Simulation summary

- AgCu2Al3O6 (space group C2/m): PBEsol minimum distance between any two atoms 1.863 Å
- BiCuSeO (space group P4/nmm), (100) facet, t_film = 9.7 Å: WC calculated band gap 0.00 eV [observed: bulk BiCuSeO (ZrCuSiAs type, P4/nmm): band gap = 0.8 eV]
- half-Heusler ZrCoSb (space group F-43m), (110) facet, t_film = 8.6 Å: r2SCAN E_vac − E_CBM 3.87 eV
- TiSSe (space group P-3m1), point defect Br_S, 1 in every 8 substituted: r²SCAN+D3(BJ) substitution energy -0.17 eV
- GaAl5N6 (space group P31m), point defect O_N (site 3 of 3), O doping level: 16.7%: HSE03 (remark: doubtful: the moment doesn't fit the electron count, so bands are partly filled on this k-mesh) calculated largest energy gap near the Fermi level 3.700 eV, calculated HOMO-LUMO energy gap ΔEHL 0.000 eV, net spin magnetization integrated over the cell 0.848 μB, highest spin moment of any atom 0.038 μB
- 1T-stannic selenide, sheet, 2 layers thick: LDA E_vac − E_CBM 5.61 eV [observed: SnSe2 (P-3m1): electron affinity = 5.18 eV (n-type)]
- LiGaS2 (space group P3m1), (11-20) surface, 7.6 Å film: PET-MAD-S 1.6 (machine-learned potential) surface energy per unit area 0.30 J m-2
- ferroelectric sodium nitrite, (110) facet, t_film = 8.9 Å: PET-MAD-S 1.6 (machine-learned potential) surface energy per unit area 0.17 J m-2
- GeSiS4 (space group I-4), point defect Ga_Ge, 1 in every 5 substituted: PBE+D3 (remark: doubtful: it includes the strain energy of another functional's geometry) substitution energy 0.09 eV
- GaAlP2 (space group P-4m2), (100) surface, 9.7 Å film: PBE surface energy per unit area 0.83 J m-2
- cobalt monotelluride (space group P63/mmc), (10-10) facet, t_film = 13.3 Å: PET-OMat-S (machine-learned potential) surface energy per unit area 0.52 J m-2
- HfPtSi (space group Pnma), (010) facet, t_film = 3.9 Å: PBE (remark: doubtful: it includes the strain energy of another functional's geometry) surface energy per unit area 2.05 J m-2
- rhombohedral Al4C3 (space group R-3m), (10-11) surface, 5.8 Å film: PBEsol ionization potential (IP) 4.27 eV
- yttrium oxide iodide (space group P4/nmm): PBE+D3(BJ) polycrystalline shear modulus in the Voigt-Reuss-Hill approximation 25.15 GPa, Hill-averaged Young's modulus 61.23 GPa, single-crystal elastic constant C11 131.6 GPa, single-crystal elastic constant C12 29.35 GPa, single-crystal elastic constant C13 12.75 GPa, single-crystal elastic constant C33 31.26 GPa
- Zn2SnGeO6 (space group R3), point defect V_Ge×, 40-atom cell, chemical potentials of the pure elements: MACE-MPA-0 (machine-learned potential) defect formation enthalpy ΔHf 9.21 eV
- NbVO5 (space group Pmc21): PBE (remark: doubtful) reciprocal of the direction-averaged inverse hole effective mass 3.693 m_e
- BeZrB (space group P-6m2), point defect Ti_Zr, 1 in every 8 substituted: PET-OMAD-S (machine-learned potential) substitution energy 0.36 eV
- W2MoSi6 (space group C222): SCAN (remark: doubtful: the gap is so narrow that the bands may be crossed or inverted) calculated minimum direct band gap 0.716 eV
- Sc6Se3TeS5, sheet: PBE (remark: doubtful) ionization potential (IP) 6.29 eV
- GeSiCSn (space group P3m1), point defect Sb_Sn, 1 in every 9 substituted: PBEsol substitution energy 1.21 eV
- TaSSe (space group P3m1): PBE+D3(BJ) a 3.362 Å, c-axis length 24.66 Å
- KSn2AsBr2 (space group P-6m2), (11-20) facet, t_film = 8.3 Å: PET-OMAD-S (machine-learned potential) surface energy per unit area 0.28 J m-2
- HfWN2 (space group P-6m2), (11-20) facet, t_film = 4.4 Å: PBEsol (remark: doubtful: it includes the strain energy of another functional's geometry) surface energy per unit area 2.96 J m-2
- VTaC2 (space group P4/mmm), (110) facet, t_film = 4.4 Å: PBE average distance from each atom to its closest neighbor 2.077 Å, separation of the film's two opposite outermost atomic planes 2.217 Å, minimum distance between any two atoms 2.041 Å